First-principles data

monoclinic HfO2, Ti_Hf-Vac_O pair, O site, CN = 3 (Hf), d_avg = 2.08 Å, M = 0 μB (q = +2), 1 μB (q = +1)
functional: DD-r2SCAN
remark: from an extrapolated curve; such barriers missed their lab check, and real ones can be far lower
classical barrier for electron capture at charge state +2 (configuration-coordinate diagram): 1.11 eV

wurtzite AlN (P63mc), K on Al's site, net spin 1 μB at charge -1 and 0 μB at charge -2
functional: DFT-HSE06
remark: the carrier changes its orbital on the way; from an extrapolated curve; such barriers missed their lab check, and real ones can be far lower
classical hole-capture energy barrier from the crossing of the configuration-coordinate curves, initial charge -2: 0.69 eV

α-quartz SiO2, C_O-Li_i pair, total magnetic moment 0 μB for q = +3 and 1 μB for q = +2
functional: DFT-HSE06
remark: the same atoms are lower as another defect; one charge is never the lowest (negative U); the pair isn't bound at some charges; an unsure charge correction; such barriers missed their lab check, and real ones can be far lower
classical hole-capture energy barrier from the crossing of the configuration-coordinate curves, initial charge +2: 0.00 eV
non-radiative hole-capture barrier by Marcus theory, starting from charge state +2: 0.00 eV

InGaZnO4 (P2/m), Vac_In-H_i pair, ordered cation arrangement, at the In site with 6 O nearest neighbours, mean distance 2.19 Å, net magnetization 1 μB in charge state -1 and 0 μB in charge state -2
functional: HISS
remark: such barriers missed their lab check, and real ones can be far lower
classical barrier for electron capture at charge state -1 (configuration-coordinate diagram): 0.12 eV
Marcus electron-capture barrier, q = -1: 0.14 eV
non-radiative hole-capture barrier by Marcus theory, starting from charge state -2: 0.05 eV

HfZrO4 (Pc), interstitial N, net spin 1 μB at charge +2 and 0 μB at charge +1, in a metastable form at charge +1
functional: HISS
remark: the host also self-traps holes; such barriers missed their lab check, and real ones can be far lower
classical hole-capture energy barrier from the crossing of the configuration-coordinate curves, initial charge +1: 0.05 eV
non-radiative hole-capture barrier by Marcus theory, starting from charge state +1: 0.01 eV

β-Ga2O3 (C2/m), Hf on Ga's site next to a vacancy of Ga, on the Ga site with 4 O neighbours at a mean 1.84 Å and the Ga site with 4 O neighbours at a mean 1.84 Å, net spin 1 μB at charge -1 and 0 μB at charge -2, in a metastable form at charge -1
functional: DD-r2SCAN
remark: it has rearranged away from the named sites; one charge is never the lowest (negative U); such barriers missed their lab check, and real ones can be far lower
classical barrier for electron capture at charge state -1 (configuration-coordinate diagram): 0.55 eV
Marcus electron-capture barrier, q = -1: 0.60 eV

anatase TiO2, Bi_Ti, total magnetic moment 0 μB for q = +1 and 1 μB for q = 0
functional: DFT-r2SCAN
remark: one charge is never the lowest (negative U); the carrier changes its orbital on the way; such barriers missed their lab check, and real ones can be far lower
classical barrier for electron capture at charge state +1 (configuration-coordinate diagram): 0.06 eV
Marcus electron-capture barrier, q = +1: 0.06 eV

4H-SiC (P6_3mc), F_C-F_i pair, at the k site of C, total magnetic moment 0 μ_B for q = +2 and 1 μ_B for q = +1
functional: DFT-HSE06
remark: from an extrapolated curve; such barriers missed their lab check, and real ones can be far lower
classical barrier for electron capture at charge state +2 (configuration-coordinate diagram): 0.82 eV

monoclinic ZrO2, Be_Zr, spin magnetic moments of 0 and 1 μB in charge states 0 and -1, respectively, metastable in charge state 0
functional: HISS
remark: it has rearranged away from the named sites; the same atoms are lower as another defect; a lower electronic state was found; one charge is never the lowest (negative U); the host also self-traps holes; such barriers missed their lab check, and real ones can be far lower
classical hole-capture energy barrier from the crossing of the configuration-coordinate curves, initial charge -1: 0.34 eV

α-Al2O3, Ga_Al-Vac_O pair, total magnetic moment 1 μB for q = +1 and 0 μB for q = 0
functional: DFT-HSE06
remark: one charge is never the lowest (negative U); such barriers missed their lab check, and real ones can be far lower
classical barrier for electron capture at charge state +1 (configuration-coordinate diagram): 2.25 eV
Marcus electron-capture barrier, q = +1: 1.32 eV
classical hole-capture energy barrier from the crossing of the configuration-coordinate curves, initial charge 0: 0.40 eV
non-radiative hole-capture barrier by Marcus theory, starting from charge state 0: 0.27 eV

diamond cubic Si (Fd-3m), Zn_Si-Cu_i pair, total magnetic moment 2 μB for q = +1 and 1 μB for q = 0
functional: DD-r2SCAN
remark: the spin is unsure; the carrier changes its orbital on the way; from an extrapolated curve; such barriers missed their lab check, and real ones can be far lower
classical hole-capture energy barrier from the crossing of the configuration-coordinate curves, initial charge 0: 0.00 eV
non-radiative hole-capture barrier by Marcus theory, starting from charge state 0: 0.00 eV

β-Si3N4, Ge_Si-P_Si pair, spin magnetic moments of 1 and 0 μB in charge states 0 and -1, respectively, metastable in charge state -1
functional: DD-r2SCAN
remark: one charge is never the lowest (negative U); such barriers missed their lab check, and real ones can be far lower
classical barrier for electron capture at charge state 0 (configuration-coordinate diagram): 0.12 eV
Marcus electron-capture barrier, q = 0: 0.02 eV
non-radiative hole-capture barrier by Marcus theory, starting from charge state -1: 1.90 eV